Calculated properties

- bare Al(111) surface, reaction W(CO)6 → W(CO)5* + CO* (dissociative adsorption), 1.10 nm² slab cell: transition-state theory on r²SCAN+rVV10 (remark: this method missed its lab check on barriers) log10 of the surface reaction rate constant in s⁻¹, starting from the adsorbed state, at 300 °C 9.1, log10 of the surface reaction rate constant in s⁻¹, starting from the adsorbed state, at 400 °C 9.3
- bare Mo(110), Cl atom (in Cl3Ta; bonded to Ta, and to 2 Mo of the surface) of reacted TaCl5 (split into Cl3Ta (on Mo) and 2 × Cl (on Mo)), coverage 0.89 per nm²: r²SCAN ΔSCF on r²SCAN+rVV10 geometries (remark: not checked against measurements; other products may be lower) ΔE_B(Cl 2p3/2) + Φ(adsorbate-free surface), relative to the average over 5 Cl bonded to Ta in gaseous TaCl₅ -1.83 eV, initial-state part of the Cl 2p3/2 shift (relative to Cl bonded to Ta in gaseous TaCl5, a mean over 5 such atoms, after adding the adsorbate-free surface's work function) 0.77 eV, final-state (screening) part of the Cl 2p3/2 shift (relative to Cl bonded to Ta in gaseous TaCl5, a mean over 5 such atoms, after adding the adsorbate-free surface's work function) -2.60 eV
- gas-phase formation of Si(NH₂)₄ and HBr from SiBr(NH₂)₃ and NH₃ by protonolysis: PW6B95-D3(BJ)//ωB97X-D3(BJ) (remark: the same calculation in ωB97M-V missed its lab check on activation energies) singlet TS enthalpy at 298 K with respect to the isolated reactants (step 1 of 2) 48.7 kJ mol⁻¹
- water-induced Si–Ge bond scission in aqueous Si(GeH₃)(OH)₂-GeH₃ (a molecular model of SiGe), pure water, 2 explicit water molecules added, via the associative pathway: r²SCAN-D4/SMD//B3LYP-D4 (remark: this method missed its lab check) G(reactant complex) − G(separated reactants) at 25 °C 3.1 kJ mol⁻¹, G_rel of the 1st TS (forming Si–O bond, 25 °C, zero at separated reactants) 51.5 kJ mol⁻¹, free energy of intermediate 1 (adduct) at 25 °C with respect to the separated reactants 46.5 kJ mol⁻¹, Gibbs energy at 25 °C of the second transition state, where the silicon–germanium bond breaks, referenced to infinitely separated reactants 65.9 kJ mol⁻¹, ΔG(separated reactants → Int2) at 25 °C, with the bond cleaved and a new substituent on the central atom 58.1 kJ mol⁻¹, TS3 free energy referenced to the free reactants (H transfer, 25 °C) 57.7 kJ mol⁻¹
- amorphous phase of In-Ga-Zn-O with 4:1:1 cation stoichiometry, O atom (neighbours In at 2.03 Å (which has 4 O), Zn at 2.07 Å (5 O), In at 2.08 Å (5 O); 2.81 Å from the defect) at an O vacancy (charge 0; the missing O was bonded to 4 In; nearest metals In at 2.0 Å, In at 2.1 Å, In at 2.5 Å, In at 2.7 Å and Ga at 3.4 Å): HSE06 ΔSCF on r²SCAN geometries (remark: not checked against measurements; a learned potential made the glass) O 1s core-level binding energy shift relative to the O average in the defect-free film 0.14 eV
- a-In-Ga-Sn-O (In:Ga:Sn = 4:1:1) containing an H_i defect, sample average: r²SCAN + transition-state theory (remark: a learned potential made the glass; the activation energy is too high, to judge by measurements on In-Ga-Zn oxides) Arrhenius E_a of defect diffusivity D, charge +1, 100–400 °C 1.29 eV
- amorphous phase of In-Ga-Zn-O with 1:3:2 cation stoichiometry, O atom (bonded to 1 In, 1 Ga and 1 Zn; 3.55 Å from the defect) at an O vacancy holding one H (charge -1; as H on metal; the missing O was bonded to 2 Ga and 2 Zn; nearest metals Ga at 1.8 Å, Zn at 2.2 Å, Ga at 2.4 Å, Zn at 3.3 Å and Ga at 3.6 Å): DFT-r2SCAN (remark: such values missed their lab check; a learned potential made the glass; metals trap two of the electrons, and in HSE06 such forms are almost never as stable as charge +1) ¹⁷O quadrupole coupling constant (C_Q) 6.53 MHz, quadrupolar asymmetry parameter η_Q 0.25
- cadmium(II) telluride (F4̄3m), H interstitial at the Te-core 30° Shockley partial dislocation, dislocation with b = 1/6⟨112⟩ and u = ⟨110⟩ on the (111) slip plane, lowest-energy core found, one defect per 18.5 Å of dislocation: DFT-r2SCAN (remark: this method missed its lab check in Si; includes the potential of a charged line, which depends on the cell) segregation energy to the dislocation for charge state +1, sign chosen so that positive means attraction 1.18 eV
- amorphous HfO2 with 6.7 OH per nm², surface Hf atom (bonded to 6 O, and to Cl of the adsorbate; 3.1 Å below the adsorbate-free surface's top heavy atom) beside intact adsorbed Si2Cl6, coverage 0.84 per nm²: HSE06 ΔSCF on r²SCAN+rVV10 geometries (remark: its lab check passed, but had no case like this; one small patch, and a learned potential made the glass; at best metastable, as a reacted form is lower; less sure for a transition metal in a compound) Hf 4f7/2 CLS relative to the substrate component 0.58 eV
- the product complex of the gas-phase ligand exchange Mo(N(CH3)2)4 + AlH3 → MoH(N(CH3)2)3 + AlH2(N(CH3)2), singlet: ωB97X-D3(BJ) Mo-N internuclear distance for the bond broken in going from reactants to products 2.30 Å, bond order (Mayer) of the Mo–N bond broken on going from reactants to products 0.40, Al-H internuclear distance for the bond broken in going from reactants to products 4.01 Å, bond order (Mayer) of the Al–H bond broken on going from reactants to products 0.00, Mo–H distance (bond formed in the reaction) 1.70 Å, Mayer bond order (MBO) of the Mo–H bond created during the reaction 0.90
- amorphous Ga-Zn mixed oxide with a molar Ga-to-Zn ratio of 1:1, O atom (neighbours Zn at 1.89 Å (which has 4 O), Zn at 1.90 Å (4 O), Zn at 1.91 Å (4 O)), sample 3, generated by quenching, no defect introduced, smeared by 1 eV, energy axis anchored to the peak position measured for ZnO: r²SCAN with a full core hole (remark: such values missed their lab check; a learned potential made the glass) photon energy at which the O K-edge absorption cross section first reaches 0.25 Mb 531.81 eV, center of mass of the O K-edge XAS spectrum between 528 and 548 eV 538.53 eV, O K-edge XAS peak position (1st of 4 peaks) 533.5 eV, O K-edge absorption peak energy (2nd of 4 peaks) 535.1 eV, oxygen K-edge NEXAFS peak position (3rd peak out of 4) 540.2 eV, O K-edge XAS peak position (4th of 4 peaks) 545.9 eV
- Hf(NH2)(HF)F3 adsorbed on Hf/N-terminated HfN(100): r²SCAN+rVV10//rev-vdW-DF2 (remark: the same calculation in rev-vdW-DF2 missed its lab check; some starts fell apart, so it may be short-lived) formation energy referenced to solid Hf and gas-phase HF, NH₃ and H₂ -10.43 eV